Calculated properties

formula, symmetry, functional, calculated energy gap [eV]
LiInGe2O6, C2/c, hybrid DFT (HSE06), 4.43
TlSb4F13, I-4, hybrid DFT (HSE06), 6.03